Simulation summary

Q: What does rev-vdW-DF2 give for Ru(chd)(CO)3 adsorbed on Ru(10-15) precovered with 11.8 H per nm² (1.69 nm² cell, chd: 1,3-cyclohexadiene) (remark: an adsorbed state may be short-lived)?
A: The minimum Ru(ads)-Ru(surf) bond distance is 2.71 Å, the shortest C–Ru bond length between adsorbate and surface is 2.01 Å, the shortest O–Ru bond length between adsorbate and surface is 2.18 Å, the longest Ru–C bond in the adsorbed species is 2.29 Å, the maximum C-C bond length within the adsorbate is 1.53 Å and the longest C–O bond in the adsorbed species is 1.32 Å.

Q: What does HSE06 on r²SCAN+rVV10 geometries give for polar o-ZrO₂ co-doped on the cation sublattice with La (6.25%) and Ta (6.25%) ((001) epitaxial film, biaxial strain of -2%, alloy modelled by one Zr₂₈La₂Ta₂O₆₄ SQS, spatially uniform switching via a tetragonal structure)?
A: The calculated band gap Eg (at the transition state) is 5.36 eV.